Simulation summary

formula  symmetry  case  method  result
Ga₃AlP₄  P3m1, trigonal  at the lattice parameters of Ga₃AlAs₄  MACE-MPA-0 (machine-learned potential)  lowest optical phonon frequency at Γ (imaginary shown as negative) 65.79 cm^-1
Ti₂Co₃Al₃  P4̄m2, tetragonal  -  EAM (force field)  lowest optical phonon frequency at Γ (imaginary shown as negative) 128.6 cm^-1
ZnSiN₂  R3m, rhombohedral  (0001)-plane biaxial strain: -0.8%  DFT (PBEsol)  lowest optical phonon frequency at Γ (imaginary shown as negative) 162.6 cm^-1
NiFePBr  -  sheet, +0.8% uniaxial strain in its plane, at right angles to a shortest lattice vector  DFT (PBEsol)  lowest optical phonon frequency at Γ (imaginary shown as negative) 89.44 cm^-1
hexagonal WC  P-6m2  +2.4% shear strain between [1-100] and [11-20]  SevenNet-0 (machine-learned potential)  lowest optical phonon frequency at Γ (imaginary shown as negative) 400.0 cm^-1
MgHg₄S₅  I4̄m2, tetragonal  -  MACE-MPA-0 (machine-learned potential)  lowest optical phonon frequency at Γ (imaginary shown as negative) 22.15 cm^-1
YAlN₂  P3m1, trigonal  -  MACE-MPA-0 (machine-learned potential)  lowest optical phonon frequency at Γ (imaginary shown as negative) 70.23 cm^-1
NiAs₂  Fm3̄m, cubic  ε_[110] = +0.5%, uniaxial  DFT (PBE)  lowest optical phonon frequency at Γ (imaginary shown as negative) 152.9 cm^-1
SnSb₂S₂Te₂  -  ultrathin sheet, biaxial strain ε∥ = -0.5%  PET-OMAD-S (machine-learned potential)  lowest optical phonon frequency at Γ (imaginary shown as negative) 24.89 cm^-1
TlAlSb₂  P4̄m2, tetragonal  -  DFT (PBE)  lowest optical phonon frequency at Γ (imaginary shown as negative) 35.42 cm^-1
TaVS₅  I4mm, tetragonal  -  PET-MAD-S 1.6 (machine-learned potential)  lowest optical phonon frequency at Γ (imaginary shown as negative) -89.73 cm^-1
Sb₂Te₃  R3̄m, rhombohedral  -  DFT (LDA)  lowest optical phonon frequency at Γ (imaginary shown as negative) 52.34 cm^-1
hexagonal-diamond Ge  P63/mmc  -  DFT (r2SCAN)  lowest optical phonon frequency at Γ (imaginary shown as negative) 57.99 cm^-1
Ge₃Si₃N₈  Cc, monoclinic  -  PET-MAD-S 1.6 (machine-learned potential)  lowest optical phonon frequency at Γ (imaginary shown as negative) 133.3 cm^-1
β-Sn₃N₄  -  -  PBE+D3(BJ)  lowest optical phonon frequency at Γ (imaginary shown as negative) -92.83 cm^-1
marcasite-type RuAs₂  Pnnm, orthorhombic  -  DFT (PBEsol)  lowest optical phonon frequency at Γ (imaginary shown as negative) 128.6 cm^-1
Si₂GeSn  Pmm2, orthorhombic  -  GFN1-xTB (tight binding)  lowest optical phonon frequency at Γ (imaginary shown as negative) 57.09 cm^-1
Cd₂SSe  P4/mmm, tetragonal  ε_[001] = +1.6%, uniaxial  PBEsol+D3  lowest optical phonon frequency at Γ (imaginary shown as negative) 48.63 cm^-1
Ba₃Sr₃Sn₂S₂  P4̄m2, tetragonal  -  PET-OMat-S (machine-learned potential)  lowest optical phonon frequency at Γ (imaginary shown as negative) -25.67 cm^-1
Al4AsSb3  R3m  +2% biaxial strain in the (0001) plane  PET-OMat-S+D3(BJ) (machine-learned potential)  lowest optical phonon frequency at Γ (imaginary shown as negative) 39.89 cm^-1
PbSnSeTe  R3m, rhombohedral  -  DFT (PBEsol)  lowest optical phonon frequency at Γ (imaginary shown as negative) 41.50 cm^-1
PbSiC₂  P3m1, trigonal  (101̄0)-plane biaxial strain: -1.5%  DFT (LDA)  lowest optical phonon frequency at Γ (imaginary shown as negative) 135.4 cm^-1
Sr₂TiSnO₆  Fm3̄m, cubic  -  DFT (PBE)  lowest optical phonon frequency at Γ (imaginary shown as negative) -130.1 cm^-1; mean electronic dielectric constant ε∞ 4.945; direction-averaged n(0) 2.224; ne − no 0.000
zinc blende ZnSe  -  +2% (111) biaxial strain, out-of-plane dimension fixed  DFT (PBE)  lowest optical phonon frequency at Γ (imaginary shown as negative) 179.6 cm^-1
anti-Ruddlesden–Popper Ca₄As₂O  -  -  PET-OMAD-S (machine-learned potential)  lowest optical phonon frequency at Γ (imaginary shown as negative) 103.5 cm^-1
Ta₄NbP₅  P6̄m2, hexagonal  -  DFT (r2SCAN)  lowest optical phonon frequency at Γ (imaginary shown as negative) 83.40 cm^-1
RuAl₂  I4/mmm, tetragonal  -  DFT (PBEsol)  lowest optical phonon frequency at Γ (imaginary shown as negative) 253.7 cm^-1
W3ZrO8  P2/m  -  PET-OMAD-S (machine-learned potential)  lowest optical phonon frequency at Γ (imaginary shown as negative) 82.80 cm^-1
GeSi₃  Imm2, orthorhombic  (010)-plane biaxial strain: +1.5%  DFT (PBEsol)  lowest optical phonon frequency at Γ (imaginary shown as negative) 71.77 cm^-1
KSrLaTeO₆  F4̄3m, cubic  -  DFT (PBE)  lowest optical phonon frequency at Γ (imaginary shown as negative) -247.6 cm^-1
La2CoNiTe6  R-3  -  MACE-MPA-0 (machine-learned potential)  lowest optical phonon frequency at Γ (imaginary shown as negative) 52.29 cm^-1
Ge₃Si  R3m, rhombohedral  -  DFT (PBEsol)  lowest optical phonon frequency at Γ (imaginary shown as negative) 61.02 cm^-1